{"formula": "WNbPt2", "sg": "#65", "xc": "r2SCAN meta-GGA", "bulk modulus [GPa]": 284}
{"formula": "Ca3PbH2", "sg": "#63", "xc": "HISS", "bulk modulus [GPa]": 36}
{"formula": "Cs2BiSbO4", "sg": "#5", "xc": "MACE-MPA-0+D3(BJ) (machine-learned potential)", "remark": "doubtful: it relaxed to a cell whose proportions differ from the given one's by over 8%", "bulk modulus [GPa]": 25}
{"formula": "PbSi2Ge3", "sg": "#21", "xc": "PET-MAD-S 1.6 (machine-learned potential)", "bulk modulus [GPa]": 64}
{"formula": "MnGeSe4", "sg": "#12", "case": "in the MnGeS4 lattice", "xc": "rVV10", "bulk modulus [GPa]": 87}
{"formula": "BaAu3Si", "sg": "#129", "xc": "r2SCAN meta-GGA", "bulk modulus [GPa]": 74}
{"formula": "CsFe2P2", "sg": "#139", "xc": "PET-OMat-S (machine-learned potential)", "bulk modulus [GPa]": 46}
{"formula": "Ag3AuO6", "sg": "#1", "xc": "r2SCAN meta-GGA", "bulk modulus [GPa]": 95}
{"formula": "B3 hafnium nitride", "xc": "MACE-MPA-0 (machine-learned potential)", "bulk modulus [GPa]": 176, "measured": "HfN (rock salt, Fm-3m): bulk modulus = 306 GPa (from single-crystal elastic constants)"}
{"formula": "AlW5", "sg": "#12", "xc": "EAM (force field)", "bulk modulus [GPa]": 231}
{"formula": "Cs5AuO2Te", "sg": "#123", "xc": "DFT (PBEsol)", "bulk modulus [GPa]": 21}
{"formula": "TaIr3O8", "sg": "#148", "xc": "MACE-MPA-0 (machine-learned potential)", "bulk modulus [GPa]": 268}
{"formula": "Be2Si2P3Bi", "sg": "#5", "xc": "DFT (PBEsol)", "bulk modulus [GPa]": 83}
{"formula": "Ni4Ag5", "sg": "#139", "case": "in the Ni4Cu5 lattice", "xc": "MACE-MPA-0 (machine-learned potential)", "bulk modulus [GPa]": 426}
{"formula": "ordered Mg0.5Cd0.5CN2", "sg": "#166", "xc": "PET-OMat-S (machine-learned potential)", "bulk modulus [GPa]": 93}
{"formula": "Sr2In2Bi", "sg": "#65", "xc": "MACE-MPA-0 (machine-learned potential)", "remark": "doubtful: it relaxed to a cell whose proportions differ from the given one's by over 8%", "bulk modulus [GPa]": 29}
{"formula": "TaCu4Al3", "sg": "#123", "xc": "r2SCAN meta-GGA", "bulk modulus [GPa]": 153}
{"formula": "ZnPo (zinc polonide)", "sg": "#225", "xc": "DFT-LDA", "bulk modulus [GPa]": 62}
{"formula": "Mn2Fe3Pt5", "sg": "#123", "xc": "DFT (PBEsol)", "remark": "not the ground state", "bulk modulus [GPa]": 208}
{"formula": "ordered In0.75Al0.25P0.5Sb0.5", "sg": "#8", "xc": "SevenNet-0 (machine-learned potential)", "bulk modulus [GPa]": 46}
{"formula": "InAlBi2", "sg": "Amm2", "xc": "MACE-MPA-0 (machine-learned potential)", "bulk modulus [GPa]": 34}
{"formula": "LuScO3 (lutetium scandate)", "sg": "#161", "xc": "DFT (PBEsol)", "bulk modulus [GPa]": 168}
{"formula": "NiAg", "sg": "#51", "xc": "r2SCAN meta-GGA", "remark": "doubtful", "bulk modulus [GPa]": 138}
{"formula": "FeZn7", "sg": "#225", "xc": "MACE-MPA-0 (machine-learned potential)", "bulk modulus [GPa]": 89}
{"formula": "Ba2BiI", "sg": "#123", "xc": "DFT (PBEsol)", "bulk modulus [GPa]": 26}
{"formula": "CuCoCl3I", "sg": "#1", "xc": "SevenNet-l3i5 (machine-learned potential)", "bulk modulus [GPa]": 5}
{"formula": "HfPd2", "sg": "#139", "xc": "PET-OMat-S (machine-learned potential)", "bulk modulus [GPa]": 153}
{"formula": "Pd2CoIn", "sg": "#123", "xc": "r2SCAN meta-GGA", "bulk modulus [GPa]": 149}
{"formula": "LuCu3P2", "sg": "P-3m1", "xc": "HSE06 hybrid DFT", "bulk modulus [GPa]": 115}
{"formula": "MoMnCu6", "sg": "#187", "xc": "MACE-MPA-0 (machine-learned potential)", "remark": "not the ground state", "bulk modulus [GPa]": 142}
{"formula": "LiSr2RuO6", "sg": "I4/m", "xc": "r2SCAN meta-GGA", "bulk modulus [GPa]": 100}
{"formula": "Ba2ZnAl", "sg": "#44", "xc": "DFT (PBEsol)", "bulk modulus [GPa]": 28}